| Formula | Symmetry | System | Theory | Result |
|---|---|---|---|---|
| Rb3Nb2Br9 | #194 | (10-11) facet, terminated by Br over Rb | r2SCAN+rVV10 | shift of the outer Br atoms toward the vacuum, relative to the slab midplane -0.08 Å |
| CaLa2PtO6 | #14 | (001) facet, terminated by half a layer of La over O | r2SCAN | shift of the outer La atoms toward the vacuum, relative to the slab midplane -0.37 Å |
| columbite-type magnesium metavanadate | #60 | (100) facet, terminated by O over V | r2SCAN | shift of the outer O atoms toward the vacuum, relative to the slab midplane -0.09 Å |
| Ba6Bi3O2 | I4/mmm | (101) surface, ending in Ba over O | r2SCAN+rVV10 | shift of the outer Ba atoms toward the vacuum, relative to the slab midplane -0.01 Å |
| Ni2GeO4 (nickel germanate) | #227 | (311) facet, terminated by half a layer of Ni over 4 O | r2SCAN+U | shift of the outer Ni atoms toward the vacuum, relative to the slab midplane -0.34 Å |
| hexagonal Mn3Ge | - | (0001) facet, terminated by Mn3Ge over Mn3Ge | r2SCAN | shift of the outer Mn atoms toward the vacuum, relative to the slab midplane 0.04 Å; shift of the outer Ge atoms toward the vacuum, relative to the slab midplane 0.16 Å |
| ThOs2B2 | #70 | (111) facet, terminated by Th over B | r2SCAN | shift of the outer Th atoms toward the vacuum, relative to the slab midplane -0.13 Å |
| MoCo2B4 | #71 | (011) facet, terminated by B over B and Co | r2SCAN | shift of the outer B atoms toward the vacuum, relative to the slab midplane -0.14 Å |
| Chevrel-phase YMo6S8 | - | (01-12) facet, terminated by S over half a layer of S and Mo | r2SCAN | shift of the outer S atoms toward the vacuum, relative to the slab midplane 0.12 Å |
| Pr3RuI3 | #11 | (10-1) facet, terminated by 2 I over 2 Pr | r2SCAN+rVV10 | shift of the outer I atoms toward the vacuum, relative to the slab midplane -0.07 Å |
| La5Rh4 | Pnma | (100) surface, ending in Rh over 2 La and 2 La | r2SCAN | shift of the outer Rh atoms toward the vacuum, relative to the slab midplane -0.28 Å |
| VAu4 | #87 | (121) facet, terminated by VAu4 over VAu4 | r2SCAN | shift of the outer Au atoms toward the vacuum, relative to the slab midplane 0.06 Å; shift of the outer V atoms toward the vacuum, relative to the slab midplane -0.09 Å |
| SrSn3 | #166 | (10-11) facet, terminated by Sr over Sn | r2SCAN | shift of the outer Sr atoms toward the vacuum, relative to the slab midplane -0.13 Å |
| Zr2WO4(PO4)2 | Pbcn | (010) surface, ending in 2 O over 2 O (out of WO2), W (out of WO2) and 2 P | r2SCAN | shift of the outer O atoms toward the vacuum, relative to the slab midplane -0.03 Å |
| Sr2Ca2As2O | I4/mmm | (116) surface, ending in half a plane of Ca over As | r2SCAN+rVV10 | shift of the outer Ca atoms toward the vacuum, relative to the slab midplane -0.04 Å |
| La3Sn7 | #65 | (151) facet, terminated by LaSn over 2 Sn, LaSn and 2 Sn | r2SCAN | shift of the outer Sn atoms toward the vacuum, relative to the slab midplane -0.34 Å; shift of the outer La atoms toward the vacuum, relative to the slab midplane -0.21 Å |